Q: What does r2SCAN meta-GGA give for SrIr₂Sn₂ (#129)?
A: The rigidity modulus is 36 GPa and the Young's modulus E is 97 GPa.

Q: What does r2SCAN meta-GGA give for ThCm₂O₅ (#166)?
A: The rigidity modulus is 62 GPa and the Young's modulus E is 164 GPa.

Q: What does r2SCAN+U give for NiB₂O₄ (#5)?
A: The rigidity modulus is 119 GPa and the Young's modulus E is 298 GPa.

Task: estimate the r2SCAN meta-GGA result for LiScTl (P-6m2).
Answer: rigidity modulus 42.3 GPa and Young's modulus E 101 GPa

Task: estimate the DFT (PBE) result for BaMgPd (#62).
Answer: rigidity modulus 15 GPa and Young's modulus E 38 GPa

Q: What does r2SCAN meta-GGA give for Sr₂Rh₂Sn (#43)?
A: The rigidity modulus is 21 GPa and the Young's modulus E is 56 GPa.

Task: estimate the r2SCAN meta-GGA result for V₂NiC₂ (#139).
Answer: rigidity modulus 149 GPa and Young's modulus E 375 GPa

Task: estimate the DFT (PBE) result for PrOs₂B₂ (#70).
Answer: rigidity modulus 62 GPa and Young's modulus E 167 GPa